Computed values

| formula | case | theory | remark | log10 of the forward rate constant from the adsorbed state (s⁻¹) at 250 °C |
|---|---|---|---|---|
| clean (110) surface of tungsten | reaction HfCp2Cl2 → C10H9Cl2Hf* + H* (by C-H scission; HfCp2Cl2 = dichlorobis(cyclopentadienyl)hafnium) at a full inhibitor layer of acetylacetone (enol) (bound by Hacac → C5H7O2* + ½ H2; 2.7 per nm²), 1.48 nm² cell, gas at 10 Pa | transition-state theory on optB88-vdW//r2SCAN+rVV10 | not checked against measurements; with estimated vibrations | -15.1 |
| amorphous Si3N4 with 4.3 NH2 and 4.3 NH per nm² | reaction N-[C3H7Cl2Si]* + Ru(EtCp)2 → N-Ru(EtCp)* + [C3H7Cl2Si]EtCp (Ru(EtCp)2 = bis(ethylcyclopentadienyl)ruthenium) at a full inhibitor layer of trichloro(propyl)silane (bound by Si(nPr)Cl3 + H* → SiC3H7Cl2* + HCl; 2.6 per nm²), 1.16 nm² cell, gas at 10 Pa | transition-state theory on HSE06-D3(BJ)//r2SCAN+rVV10 | not checked against measurements; from a constrained structure, not a true saddle; its edge-sharing tetrahedra may be unusually reactive; one patch of a glass that a learned potential made; the slab has a lower form; with estimated vibrations | -48.7 |